Computed values

harmonic transition-state theory on optB88-vdW//rev-vdW-DF2 run on the reaction CH3N* → CH2N* + H* on Si-terminated C49-TiSi2(021) (axes a < c < b) (remark: the same calculation in rev-vdW-DF2 missed its lab check on barriers) finished: log10(kf/s⁻¹) at 200 °C = 3.7, log10(kf/s⁻¹) at 300 °C = 5.2, log10(kf/s⁻¹) at 400 °C = 6.3, log10 kb (s⁻¹ per site, unit coverages) at 300 °C = 7.1